Simulation summary

| formula | space group | system | theory | result |
|---|---|---|---|---|
| La2CuN3 | Immm | -1.2% biaxial strain in the (100) plane | r²SCAN | density of states within about 0.2 eV of the Fermi level 0.456 states/eV per atom; largest spin moment on one atom 0.158 μB; energy relative to the unstrained cell 4.036 meV/atom; mean in-plane stress, positive in tension -3.707 GPa |
| Y4AlS3 | I4/mmm | - | r2SCAN+SOC | density of states within about 0.2 eV of the Fermi level 0.249 states/eV per atom |